Computed values

| Crystal | Space group | Functional | Result |
|---|---|---|---|
| KAg2YBr6 | R3 | r2SCAN+rVV10 | hole mass (in the ab plane) 1.7 m_e; hole mass (along c) 0.95 m_e |
| LiAlS3O6Cl4 | No. 62 | r2SCAN+rVV10 | hole mass (along a) 7.2 m_e; hole mass (along b) 18 m_e; hole mass (along c) 33 m_e |
| zirconium molybdate (ZrMo2O8) | No. 12 | r2SCAN+rVV10 | hole mass (at 16° from the normal to the ab plane) 1.9 m_e; hole mass (at 16° from a) 4.1 m_e; hole mass (along b) 4.5 m_e |
| Li3Bi2ScS6 | No. 12 | DFT (r2SCAN) | hole mass (at 9° from a) 0.19 m_e; hole mass (at 9° from the normal to the ab plane) 0.89 m_e; hole mass (along b) 1.1 m_e |
| Li2CaSnS4 | No. 121 | DFT (r2SCAN) | hole mass (in the ab plane) 1.1 m_e; hole mass (along c) 1.4 m_e |
| Cd2Ga3CrO8 | No. 166 | r2SCAN+U | hole mass (in the ab plane) 15 m_e |
| Sr4AlMoO8 | No. 65 | r2SCAN+U | hole mass (along a) 24 m_e |
| CsBaCo2Br8 | No. 2 | r2SCAN+U+rVV10 | hole mass (at 5° from [101]) 3.6 m_e; hole mass (at 27° from [11−1]) 5.8 m_e; hole mass (at 3° from the normal to the ac plane) 34 m_e |
| Tl2MnZr2Se6 | No. 12 | r2SCAN+rVV10 | hole mass (at 8° from [101]) 0.26 m_e; hole mass (at 19° from [10−1]) 1.7 m_e; hole mass (along b) 2.2 m_e |
| AcMnO2S | No. 63 | DFT (r2SCAN) | hole mass (along c) 1.8 m_e; hole mass (along b) 3.0 m_e; hole mass (along a) 12 m_e |
| Ba2PaScAs4 | P2/m | r2SCAN+rVV10 | hole mass (at 10° from [101]) 0.20 m_e; hole mass (along b) 0.46 m_e; hole mass (at 5° from [10−1]) 1.5 m_e |
| KMgBr2Cl | No. 11 | r2SCAN+rVV10 | hole mass (at 19° from c) 2.5 m_e; hole mass (along b) 5.0 m_e; hole mass (at 19° from the normal to the bc plane) 9.4 m_e |
| Cd3SnCl8 | No. 166 | r2SCAN+rVV10 | hole mass (in the ab plane) 2.0 m_e; hole mass (along c) 4.1 m_e |
| Rb3NaPbO4 | No. 14 | DFT (r2SCAN) | hole mass (along b) 15 m_e; hole mass (along a) 18 m_e; hole mass (normal to the ab plane) 31 m_e |
| Ba3Sc4O9 | No. 166 | DFT (r2SCAN) | hole mass (in the ab plane) 1.1 m_e; hole mass (along c) 3.4 m_e |
| C8H8I2 | No. 14 | r2SCAN+rVV10 | hole mass (at 17° from [10−1]) 3.2 m_e; hole mass (along b) 4.0 m_e; hole mass (at 5° from [101]) 13 m_e |